{"formula": "AlBN2", "sg": "P3m1, No. 156", "case": "-1.2% uniaxial strain along [0001]", "xc": "DFT (PBEsol)", "length of lattice vector a [Å]": 2.858, "unit-cell parameter c [Å]": 4.613, "density [g cm⁻³]": 3.348, "mean NN distance [Å]": 1.636, "shortest B–neighbor distance in the first coordination shell [Å]": 1.508, "maximum distance from B to its first-shell neighbors [Å]": 1.508}
{"formula": "HgSnNP", "sg": "P-6m2, No. 187", "xc": "DFT-LDA", "remark": "doubtful: it includes the strain energy of another functional's geometry", "formation energy from the elements [eV per atom]": 1.06}